First-principles data

RhRu2 in P-3m1, (0001) slab, 12.8 Å thin film
functional: OFR2
DOS near EF (about ±0.2 eV): 1.261 states/eV per atom

Sc4AgCu2Ga in R-3m, (10-10) surface, 4.0 Å film
functional: GGA-PBEsol
DOS near EF (about ±0.2 eV): 1.218 states/eV per atom

AuInZr in P6_3mc
functional: TM
DOS near EF (about ±0.2 eV): 0.297 states/eV per atom

N2TaW in P3m1, (11-20) slab, 6.0 Å thin film
functional: HSE03
remark: doubtful: the cells may differ in a second way, such as a distortion that only some of them made, so their differences needn't come from the stated change
DOS near EF (about ±0.2 eV): 0.308 states/eV per atom

GaLa2Te in R-3m
functional: r2SCAN+SOC
DOS near EF (about ±0.2 eV): 0.612 states/eV per atom
mean Fermi velocity ⟨vF⟩: 3.646 10⁵ m/s

Sc4Pd2Ag in R-3m, (0001) surface, 7.4 Å film
functional: GGA-PBEsol
DOS near EF (about ±0.2 eV): 0.843 states/eV per atom

Cu2P2Sn in P-3m1, (11-20) slab, 7.6 Å thin film
functional: optPBE-vdW
DOS near EF (about ±0.2 eV): 0.475 states/eV per atom

CuMg4Rh3 in I4/mmm, (100) slab, 8.7 Å thin film
functional: r2SCAN+rVV10
DOS near EF (about ±0.2 eV): 0.379 states/eV per atom

MgNSc2 in P6_3/mmc, (10-10) slab, 11.1 Å thin film
functional: r²SCAN
DOS near EF (about ±0.2 eV): 0.825 states/eV per atom

η-N2Ti3
functional: GGA-PBEsol
DOS near EF (about ±0.2 eV): 0.529 states/eV per atom
G_Hill: 98.76 GPa
Hill-averaged Young's modulus: 256.9 GPa
C11: 414.9 GPa
C12: 86.66 GPa
C13: 127.4 GPa

Ni2AuIn2 in P4/mbm, (101) surface, 12.0 Å film
functional: r2SCAN+rVV10
DOS near EF (about ±0.2 eV): 0.568 states/eV per atom

Fe2NiSe4 in C2/m, (001) slab, 10.4 Å thin film
functional: r²SCAN
remark: doubtful
DOS near EF (about ±0.2 eV): 0.485 states/eV per atom
spin polarization near the Fermi level: 7.50 %
maximum local spin moment: 3.399 Bohr magnetons